{"formula": "B19 TiPd", "case": "under uniaxial strain of +1.5% in the [010] direction", "xc": "GGA-PBE", "density of states within about 0.2 eV of the Fermi level [states/eV per atom]": 1.294, "mean Fermi velocity [10⁵ m/s]": 2.698, "energy relative to the unstrained cell [meV/atom]": 2.245, "uniaxial stress, positive in tension [GPa]": 2.868}
{"formula": "PdAuSn8", "sg": "C222", "case": "ε_biax = -0.8% in the (010) plane", "xc": "rSCAN", "density of states within about 0.2 eV of the Fermi level [states/eV per atom]": 0.367, "mean in-plane stress, positive in tension [GPa]": -0.685}
{"formula": "NbTi3C2Si2", "sg": "Pmm2", "case": "ε_biax = +0.5% in the (010) plane", "xc": "optB88-vdW", "density of states within about 0.2 eV of the Fermi level [states/eV per atom]": 0.707, "energy relative to the unstrained cell [meV/atom]": 0.782, "mean in-plane stress, positive in tension [GPa]": 1.450}
{"formula": "rocksalt VC", "sg": "Fm-3m", "observed": "shear modulus 157 GPa (298 K), Young's modulus 430 GPa (cubic)", "xc": "AM05", "density of states within about 0.2 eV of the Fermi level [states/eV per atom]": 0.538, "mean Fermi velocity [10⁵ m/s]": 4.889, "shear modulus (Hill average) [GPa]": 225.1, "Young's modulus (Hill average) [GPa]": 548.7, "elastic constant C11 [GPa]": 696.5, "elastic constant C12 [GPa]": 139.7}
{"formula": "Sr2SbNbO6", "sg": "P4/mmm", "xc": "LDA", "density of states within about 0.2 eV of the Fermi level [states/eV per atom]": 0.176}
{"formula": "CoAg3", "sg": "Pmmm", "xc": "GGA-PBEsol", "density of states within about 0.2 eV of the Fermi level [states/eV per atom]": 1.019, "spin polarisation near the Fermi level [%]": -71.24, "largest spin moment on one atom [μB]": 1.704}
{"formula": "Ti4AgCu3", "sg": "Amm2", "xc": "RPBE", "density of states within about 0.2 eV of the Fermi level [states/eV per atom]": 0.607}
{"formula": "Ag3Sb", "sg": "Pmm2", "case": "under uniaxial strain of -2% in the [001] direction", "xc": "r2SCAN+rVV10", "density of states within about 0.2 eV of the Fermi level [states/eV per atom]": 0.276, "mean Fermi velocity [10⁵ m/s]": 9.566, "energy relative to the unstrained cell [meV/atom]": 1.112, "uniaxial stress, positive in tension [GPa]": -0.823}
{"formula": "SnSiGe2", "sg": "R3m", "case": "+1.2% uniaxial strain along [0001]", "xc": "GGA-PBEsol", "density of states within about 0.2 eV of the Fermi level [states/eV per atom]": 0.071, "energy relative to the unstrained cell [meV/atom]": 1.487, "uniaxial stress, positive in tension [GPa]": 1.463}
{"formula": "TaSiCSn", "sg": "Pmm2", "case": "-1.5% uniaxial strain along [001], other dimensions held", "xc": "GGA-PBE", "density of states within about 0.2 eV of the Fermi level [states/eV per atom]": 0.634}
{"formula": "RuPdZnPb", "sg": "P4mm", "case": "ε_biax = -1.6% in the (001) plane", "xc": "r2SCAN+rVV10", "density of states within about 0.2 eV of the Fermi level [states/eV per atom]": 0.427, "mean Fermi velocity [10⁵ m/s]": 4.915, "energy relative to the unstrained cell [meV/atom]": 5.644, "mean in-plane stress, positive in tension [GPa]": -3.515}
{"formula": "PdB", "sg": "Pnma", "xc": "GGA-PBEsol", "density of states within about 0.2 eV of the Fermi level [states/eV per atom]": 0.359}
{"formula": "HfTiCSi", "sg": "Pmn21", "case": "ε_biax = +1.2% in the (001) plane", "xc": "GGA-PBEsol", "density of states within about 0.2 eV of the Fermi level [states/eV per atom]": 0.362, "energy relative to the unstrained cell [meV/atom]": 4.578, "mean in-plane stress, positive in tension [GPa]": 4.509}
{"formula": "CoPt3AgCd3", "sg": "P4mm", "xc": "GGA-PBE", "density of states within about 0.2 eV of the Fermi level [states/eV per atom]": 0.685, "spin polarisation near the Fermi level [%]": -50.11, "largest spin moment on one atom [μB]": 1.661}
{"formula": "WMoCuAl5", "sg": "P4/mmm", "case": "(001) biaxial strain, ε_∥ = +1.6%, ε_⊥ = 0", "xc": "PW91", "remark": "doubtful", "density of states within about 0.2 eV of the Fermi level [states/eV per atom]": 0.137}
{"formula": "GeAs2S2Te2", "sg": "R-3m", "xc": "vdW-DF2", "remark": "doubtful", "density of states within about 0.2 eV of the Fermi level [states/eV per atom]": 0.072}
{"formula": "Ca2SnPBr3", "sg": "P4/mmm", "case": "under uniaxial strain of -0.75% in the [100] direction", "xc": "r²SCAN", "density of states within about 0.2 eV of the Fermi level [states/eV per atom]": 0.067, "energy relative to the unstrained cell [meV/atom]": 0.512, "uniaxial stress, positive in tension [GPa]": -0.693}
{"formula": "Cu2MgHfS4", "sg": "P-3m1", "xc": "GGA-PBEsol", "density of states within about 0.2 eV of the Fermi level [states/eV per atom]": 0.442}
{"formula": "Sn2ZnSe3", "sg": "P-3m1", "xc": "r²SCAN", "remark": "doubtful", "density of states within about 0.2 eV of the Fermi level [states/eV per atom]": 0.046}
{"formula": "AlB2-type ScB2", "sg": "P6/mmm", "case": "under uniaxial strain of +2% in the [11-20] direction", "xc": "GGA-PBE", "density of states within about 0.2 eV of the Fermi level [states/eV per atom]": 0.309, "mean Fermi velocity [10⁵ m/s]": 5.930, "energy relative to the unstrained cell [meV/atom]": 5.798, "uniaxial stress, positive in tension [GPa]": 9.159}
{"formula": "Zr3TaAl2C2", "sg": "P3m1", "xc": "GGA-PBE", "density of states within about 0.2 eV of the Fermi level [states/eV per atom]": 0.363}
{"formula": "TaTiN2", "sg": "Imm2", "xc": "GGA-PBE", "density of states within about 0.2 eV of the Fermi level [states/eV per atom]": 0.651, "shear modulus (Hill average) [GPa]": 192.0, "Young's modulus (Hill average) [GPa]": 472.1, "Poisson's ratio (Hill average)": 0.230, "longitudinal speed of sound in a polycrystal [km/s]": 7.301, "transverse speed of sound in a polycrystal [km/s]": 4.326}
{"formula": "ZrCrCSi", "sg": "R3m", "case": "on the lattice of TiCrCSi", "xc": "GGA-PBEsol", "density of states within about 0.2 eV of the Fermi level [states/eV per atom]": 0.770, "mean Fermi velocity [10⁵ m/s]": 2.443}
{"formula": "HAsTe3", "sg": "R-3", "case": "at 0.5 GPa", "xc": "vdW-DF", "density of states within about 0.2 eV of the Fermi level [states/eV per atom]": 0.587}
{"formula": "Na6SiO", "sg": "P-6m2", "xc": "GGA-PBEsol", "density of states within about 0.2 eV of the Fermi level [states/eV per atom]": 0.312}
{"formula": "Fe2PtPd", "sg": "I4/mmm", "xc": "r²SCAN", "density of states within about 0.2 eV of the Fermi level [states/eV per atom]": 0.557, "mean Fermi velocity [10⁵ m/s]": 5.062, "spin polarisation near the Fermi level [%]": -59.90, "largest spin moment on one atom [μB]": 3.339}
{"formula": "ZrAs", "sg": "Fm-3m", "case": "ε_biax = +1% in the (001) plane", "xc": "GGA-PBE", "density of states within about 0.2 eV of the Fermi level [states/eV per atom]": 0.530, "mean Fermi velocity [10⁵ m/s]": 7.006, "mean in-plane stress, positive in tension [GPa]": 2.867}
{"formula": "NbW3", "sg": "Cmmm", "case": "+3% biaxial strain in the (001) plane, other dimensions held", "xc": "PW91", "density of states within about 0.2 eV of the Fermi level [states/eV per atom]": 0.436, "energy relative to the unstrained cell [meV/atom]": 54.16, "mean in-plane stress, positive in tension [GPa]": 16.05}
{"formula": "PdAu", "sg": "R-3m", "case": "+2.25% biaxial strain in the (0001) plane, other dimensions held", "xc": "GGA-PBE", "density of states within about 0.2 eV of the Fermi level [states/eV per atom]": 0.657, "mean Fermi velocity [10⁵ m/s]": 4.944}
{"formula": "AlCu", "sg": "P-6m2", "case": "ε_biax = +2.4% in the (0001) plane", "xc": "r²SCAN", "density of states within about 0.2 eV of the Fermi level [states/eV per atom]": 0.242, "energy relative to the unstrained cell [meV/atom]": 9.835, "mean in-plane stress, positive in tension [GPa]": 4.664}
{"formula": "ScRe2SiC", "sg": "Cmcm", "xc": "GGA-PBEsol", "density of states within about 0.2 eV of the Fermi level [states/eV per atom]": 0.449}
{"formula": "Ti3PtSi4", "sg": "Pm", "case": "under uniaxial strain of +2% in the [001] direction", "xc": "LAK", "density of states within about 0.2 eV of the Fermi level [states/eV per atom]": 0.542}